Calculated properties

As4S5 in P21/m; PBEsol+D3(BJ); calculated smallest direct gap 1.682 eV
TiMo2Cu in No. 216; TPSS; density of states within about 0.2 eV of the Fermi level 1.140 states/eV per atom; mean Fermi velocity 2.470 10⁵ m/s
TiPtZn in No. 164; TM; formation energy -0.7 eV per atom
Sr3S2Se in No. 164; PBEsol; static dielectric constant 12
AgZn3InS5 in P1, at 1 GPa; PBEsol; lowest optical phonon at the zone centre (negative if imaginary) 45.05 cm⁻¹
CaLaAuIn in No. 216; SCAN; volume 27 Å³ per atom
Pb3ZnSe2Te2 in No. 38; PET-OMAD-S (machine-learned potential); lowest optical phonon at the zone centre (negative if imaginary) 25.35 cm⁻¹
InGaAl2N4 in No. 160, -3.6% equibiaxial strain in (0001), other strain components zero; r²SCAN; energy relative to the unstrained cell 47.56 meV/atom; mean in-plane stress, positive in tension -18.82 GPa